Computed values

Formula & Symmetry & Method & Result \\
\hline
BaSr2As4 & Fdd2 & r²SCAN+rVV10 & cell volume per atom 29.8 Å^3/atom \\
NaNpO$_2$(OH)$_2$ & P2$_1$2$_1$2$_1$ & r²SCAN & compression modulus 55 GPa \\
Ti$_2$MnNiIr$_2$Ga$_2$ & P$\bar{4}$m2 & r²SCAN & formation energy -0.68 eV per atom \\
BaPd$_2$SnS$_4$ & C2 & r²SCAN & mean Bader effective charge Q$_B$ of Ba 1.54 e; mean Bader effective charge Q$_B$ of Pd 0.12 e; mean Bader effective charge Q$_B$ of Sn 1.38 e; mean Bader effective charge Q$_B$ of S -0.79 e \\
La$_3$Au$_2$ & P4/mbm & r²SCAN & density of states at the Fermi energy 1.06 per eV per atom \\
MgPtO$_3$ & R3c & r²SCAN & calculated bandgap 1.61 eV \\
Rh$_4$CuGe$_2$ & R$\bar{3}$m & r²SCAN & product of resistivity and electron mean free path along the least favourable axis 11.8 ×10⁻¹⁶ Ω m² \\
Hf$_3$Cu$_2$Au & P4mm & r²SCAN & intraband plasma frequency 3.12 eV; √⟨v_F²⟩ 3.15 ×10⁵ m/s; ρλ 17.8 ×10⁻¹⁶ Ω m²; lowest free-carrier plasma energy 2.45 eV; maximum Drude plasma frequency 3.41 eV; ρλ product along the best axis 15.7 ×10⁻¹⁶ Ω m² \\
olivine-type CaMnGeO$_4$ & - & r²SCAN+U & hole effective mass along the b axis 7.1 m_e; a-axis hole effective mass 22 m_e; effective hole mass along the crystallographic c axis 25 m_e \\
LaCoRu & Imma & r²SCAN & occupation n_5d per La atom 2.4; mean energy of the filled lanthanum 5d states measured from the Fermi level -2.57 eV; occupation n_4f per La atom 0.3; mean energy of the filled lanthanum 4f states measured from the Fermi level -1.73 eV; occupation n_3d per Co atom 7.7; mean energy of the filled cobalt 3d states measured from the Fermi level -2.43 eV \\
Mg$_2$BiN & R$\bar{3}$m & r²SCAN & nearest-neighbour Mg–N distance 2.16 Å; shortest Bi–Bi distance 3.31 Å \\
K$_3$NaIr$_2$O$_9$ & P6$_3$/mmc & HSE06 & calculated direct band gap 0.79 eV \\
In2VCl2F2 & C2/m & r²SCAN+U+rVV10 & occupation n_5s per In atom 1.7; band center ε_5s − E$_{VBM}$ of occupied In states -2.99 eV; occupation n_5p per In atom 0.7; band center ε_5p − E$_{VBM}$ of occupied In states -4.30 eV; occupation n_3d per V atom 3.5; band center ε_3d − E$_{VBM}$ of occupied V states -0.89 eV \\
CaCo$_2$Ga$_9$ & P6/mmm & r²SCAN & absorptive part ε$_2$ of the interband dielectric function averaged from 800 to 2500 nm 25 \\
Sr2Mg3ZnSn4 & P-4m2 & r²SCAN & ratio of absorption cross-section to particle volume for a small sphere suspended in water at wavelengths of 400 to 700 nm 9.6 μm²/μm³; ratio of absorption cross-section to particle volume for a small sphere suspended in water at wavelengths of 700 to 1350 nm 7.3 μm²/μm³ \\
Li6MnFe2O6 & C2/m & r²SCAN+U & local magnetic moment on Mn -4.17 μ_B; local magnetic moment on Fe 3.41 μ_B \\